DFT-PBE gives a (100) film of Al3N2As (about 10 Å thick (on the ordered crystal's own axes), with Sb for the outermost As) a mean nearest-neighbour distance of 1.979 angstrom, a thickness between the outermost atoms of 10.41 angstrom and a minimum distance d_min from a substitution site to any atom in the rest of the slab of 2.631 angstrom.
DFT-PBE predicts that the (11-20) surface of GaInAsBi in R3m (4.5 Å film) has a mean nearest-neighbour distance of 2.577 angstrom, a slab thickness between the outermost nuclei of 3.064 angstrom and a shortest interatomic distance of 2.464 angstrom.
DFT-PBE gives the (100) surface of In3Al2As2Sb3 in Imm2 (6.7 Å film) a mean nearest-neighbour distance of 2.660 angstrom, a slab thickness between the outermost nuclei of 5.165 angstrom and a shortest interatomic distance of 2.473 angstrom.
rev-vdW-DF2 gives an ultrathin sheet of alpha-germanium selenide in Pnma, orthorhombic (4-layer stack) a mean nearest-neighbour distance of 2.576 angstrom, a thickness between the outermost atoms of 19.13 angstrom and a mean interlayer distance of 5.492 angstrom.
DFT-PBE gives the (10-10) surface of TaCu in R-3m (4.8 Å film) a mean nearest-neighbour distance of 2.614 angstrom, a slab thickness between the outermost nuclei of 4.010 angstrom and a shortest interatomic distance of 2.571 angstrom.
DFT-PBE predicts that the (11-20) surface of YScInN3 in P3m1 (8.4 Å film) has a mean nearest-neighbour distance of 2.195 angstrom, a slab thickness between the outermost nuclei of 6.870 angstrom and a shortest interatomic distance of 2.049 angstrom.
DFT-PBEsol predicts that the (11-20) surface of MgCdZn2S4 in P3m1 (9.8 Å film) has a mean nearest-neighbour distance of 2.328 angstrom, a slab thickness between the outermost nuclei of 8.445 angstrom and a shortest interatomic distance of 2.236 angstrom.
DFT-PBEsol predicts that the (100) surface of WGeSi in I4mm (9.8 Å film) has a mean nearest-neighbour distance of 2.591 angstrom, a slab thickness between the outermost nuclei of 8.339 angstrom and a shortest interatomic distance of 2.518 angstrom.
DFT-PBE predicts that the (11-20) facet of MgSnAs2 in R3m, rhombohedral (8.7 Å slab) has a mean nearest-neighbour distance of 2.580 angstrom, a slab thickness between the outermost nuclei of 7.432 angstrom and a shortest interatomic distance of 2.513 angstrom.
DFT-PBE gives the (100) facet of T′-lanthanum cuprate (4.0 Å slab) a mean nearest-neighbour distance of 2.118 angstrom, a slab thickness between the outermost nuclei of 2.057 angstrom and a shortest interatomic distance of 1.887 angstrom.
DFT-r2SCAN gives the (100) surface of HfCoNiSi2 in I-4m2 (5.5 Å film) (remark: doubtful: the cell's symmetry or starting geometry may have kept it from a lower structure) a mean nearest-neighbour distance of 2.313 angstrom, a slab thickness between the outermost nuclei of 4.146 angstrom and a shortest interatomic distance of 2.169 angstrom.
DFT-PBEsol gives the (110) facet of sinoite (disilicon dinitride oxide) (9.4 Å slab) a mean nearest-neighbour distance of 1.655 angstrom, a slab thickness between the outermost nuclei of 7.819 angstrom and a shortest interatomic distance of 1.607 angstrom.
DFT-r2SCAN predicts that the (100) facet of orthorhombic ruthenium diboride (7.1 Å slab) has a mean nearest-neighbour distance of 1.881 angstrom, a slab thickness between the outermost nuclei of 5.572 angstrom and a shortest interatomic distance of 1.712 angstrom.
DFT-PBEsol gives the (001) facet of orthorhombic lanthanum scandate in Pnma, orthorhombic (8.5 Å slab) a mean nearest-neighbour distance of 2.107 angstrom, a slab thickness between the outermost nuclei of 7.296 angstrom and a shortest interatomic distance of 1.974 angstrom.
DFT-PBEsol gives the (100) facet of IrCoNiSi6 in I4mm, tetragonal (5.7 Å slab) a mean nearest-neighbour distance of 2.295 angstrom, a slab thickness between the outermost nuclei of 3.943 angstrom and a shortest interatomic distance of 2.250 angstrom.
DFT-PBE gives the (110) facet of PbLi2Sn in Fm-3m, cubic (9.9 Å slab) a mean nearest-neighbour distance of 3.002 angstrom, a slab thickness between the outermost nuclei of 7.743 angstrom and a shortest interatomic distance of 2.949 angstrom.
DFT-r2SCAN predicts that the (010) facet of HfTiC in Cmmm, orthorhombic (7.6 Å slab) has a mean nearest-neighbour distance of 2.170 angstrom, a slab thickness between the outermost nuclei of 6.668 angstrom and a shortest interatomic distance of 2.142 angstrom.
DFT-PBE gives the (10-11) facet of indium in R-3m, rhombohedral (8.6 Å slab) a mean nearest-neighbour distance of 3.263 angstrom, a slab thickness between the outermost nuclei of 5.547 angstrom and a shortest interatomic distance of 3.263 angstrom.
DFT-PBE gives the (110) facet of rock-salt manganese(II) oxide in Fm-3m, cubic (9.4 Å slab) (remark: not the ground state) a mean nearest-neighbour distance of 2.132 angstrom, a slab thickness between the outermost nuclei of 7.664 angstrom and a shortest interatomic distance of 2.043 angstrom.
DFT-PBEsol gives the (10-10) surface of TiMoN2 in P-3m1 (9.8 Å film) a mean nearest-neighbour distance of 2.076 angstrom, a slab thickness between the outermost nuclei of 8.598 angstrom and a shortest interatomic distance of 1.969 angstrom.
DFT-PBE predicts that the (100) surface of HfPtSi2 in Pmn21 (4.1 Å film) has a mean nearest-neighbour distance of 2.507 angstrom, a slab thickness between the outermost nuclei of 2.351 angstrom and a shortest interatomic distance of 2.429 angstrom.
DFT-PBE gives the (110) facet of Sc2CN in P4/mmm, tetragonal (9.2 Å slab) a mean nearest-neighbour distance of 2.247 angstrom, a slab thickness between the outermost nuclei of 6.969 angstrom and a shortest interatomic distance of 2.164 angstrom.
DFT-PBE gives the (001) facet of C49 zirconium disilicide (7.4 Å slab) a mean nearest-neighbour distance of 2.526 angstrom, a slab thickness between the outermost nuclei of 5.748 angstrom and a shortest interatomic distance of 2.390 angstrom.
DFT-PBE gives the (100) facet of hafnia in P4_2/nmc, tetragonal (21.6 Å slab) a mean nearest-neighbour distance of 2.044 angstrom, a slab thickness between the outermost nuclei of 20.56 angstrom and a shortest interatomic distance of 2.006 angstrom.